Computed values

With PBEsol, we obtain for the Σ33(118) symmetric tilt grain boundary with a [1-10] tilt axis in BCC Nb (remark: not checked against measurements) a work of separation of 4.36 J/m².